First-principles data

crystal; space group; functional; energy of mixing ΔE_mix (reference states: CuInTe2 and CuTlTe2, both in space group I-42d) [meV/atom]
InTlCu2Te4; C2, No. 5; PBEsol; 0.407